Computed values

* fully passivated Ge(100)-2×1 with one OH on each dimer atom along one side of the row and one H on each along the other, band of the Hf-Cl stretch of Cl bonded to Hf (the lower in wavenumber of 2 such; one mode per cell) at the reacting site after the step O-H* + HfCl4 → O-HfCl3* + HCl, cell area 1.3 nm²: PBEsol (remark: the product may have lower forms) mean bond distance of the stretching bonds 2.411 Å
* β-phase Si3N4 (0001) surface with areal densities of 6.0 NH2/nm² and 6.0 NH/nm², band of the antisymmetric N-H stretch of weakly hydrogen-bonded NH2 bonded to Si (4 modes per cell) at the reacting site before the step N-H* + SiMe3(NMe2) → N-SiMe2(NMe2)* + CH4, cell area 1.5 nm²: r2SCAN+rVV10 mean bond distance of the stretching bonds 1.011 Å, Cartesian IFC between the bonded atoms in the bond direction 41.8 eV/Å², length of the H···N hydrogen bond 2.24 Å
* GaN(0001) with a full mixed monolayer on the first-layer Ga atoms (75% NH2, 25% NH3), band of the N-H stretch of hydrogen-bonded NH2 bonded to Ga (3 modes per cell), cell area 1.0 nm²: PBEsol (remark: the slab has an unscreened polarization field) mean bond distance of the stretching bonds 1.040 Å
* adsorbate-free Si(001)-(2x1), band of the Si-Sn stretch of SnH3 bonded to Si (mixed with the motion of the slab's own bonds; one mode per cell) at the reacting site after the step SnH4(g) → SnH3* + H* (at the two atoms of one dimer (bare Si and bare Si)), cell area 2.4 nm²: PBEsol (remark: the product may have lower forms) mean bond distance of the stretching bonds 2.569 Å
* hydroxylated monoclinic HfO2(001), with 7.6 bridging OH per nm², band of the antisymmetric Hf-O stretch of O bonded to three Hf (mixed with the bend of OH bonded to three Hf; skeletal bend at Hf bonded to three Cl and three O; the 2nd highest in wavenumber of 3 such; one mode per cell) at the reacting site after the step O-H* + HfCl4 → O-HfCl3* + HCl, 1.1 nm² cell: rev-vdW-DF2 (remark: the product may have lower forms) mean bond distance of the stretching bonds 2.048 Å
* clean Si0.5Ge0.5(001)-2×1, band of the Si-H stretch of SiH bonded to two Cl and Si (one mode per cell) at the reacting site after the step SiH2Cl2(g) → SiHCl2* + H* (at the two atoms of one dimer (bare Si and bare Si)), cell area 2.5 nm²: rev-vdW-DF2 (remark: the product may have lower forms) mean bond distance of the stretching bonds 1.494 Å
* amorphous SiO2 with 4.1 OH per nm², band of the O-H stretch of OH bonded to Si (one mode per cell) at the reacting site after the step O-H* + O-SiMe2(NMe2)* → (O)2SiMe2* + HNMe2 (earlier: SiMe2(NMe2)2 binds at O-H and loses NMe2 as HNMe2), 1.5 nm² cell: PBEsol (remark: one small patch, and a learned potential made the glass; the product may have lower forms) mean bond distance of the stretching bonds 0.972 Å
* AlN(10-10) with OH and H coadsorbed one per site on all first-layer Al and N atoms respectively, band of the antisymmetric Al-N stretch of NH bonded to three Al (mixed with the skeletal bend at NH bonded to three Al; skeletal bend at Al bonded to three N and O; 9 modes per cell), cell area 0.9 nm²: r2SCAN+rVV10 mean bond distance of the stretching bonds 1.889 Å, Cartesian IFC between the bonded atoms in the bond direction 9.5 eV/Å², weight of the assigned motion in the band 56 %
* clean Si0.75Ge0.25(001)-2×1, band of the Si-H stretch of SiH3 bonded to Si (one mode per cell) at the reacting site after the step SiH4(g) → SiH3* + H* (at the two atoms of one dimer (bare Si and bare Si)), cell area 2.4 nm²: rev-vdW-DF2 (remark: the product may have lower forms) mean bond distance of the stretching bonds 1.497 Å
* hydroxyl-terminated α-Al2O3(0001) (15.3 μ-OH/nm²), band of the Hf-O stretch of O bonded to C and Hf (one mode per cell) at the reacting site after the step O-H* + Hf(MeCp)2Me(OMe) → O-Hf(MeCp)2(OMe)* + CH4, cell area 1.4 nm²: PBEsol (remark: the product may have lower forms) mean bond distance of the stretching bonds 2.006 Å
* uncovered (0001) face of ruthenium, band of the antisymmetric C-H stretch of CH3 bonded to N (2 modes per cell) at the reacting site before the step NMe2* + H* → HNMe2 (earlier: HNMe2 dissociates at a bond to H), cell area 1.0 nm²: rev-vdW-DF2 mean bond distance of the stretching bonds 1.107 Å
* (110) face of zinc-blende ZnS covered with one H2S per outermost zinc atom, with one in three molecules dissociated into SH and H, band of the S-H stretch of SH2 bonded to Zn (the 2nd highest in wavenumber of 6 such; 3 modes per cell), cell area 1.2 nm²: r2SCAN+rVV10 mean bond distance of the stretching bonds 1.362 Å, Cartesian IFC between the bonded atoms in the bond direction 21.3 eV/Å²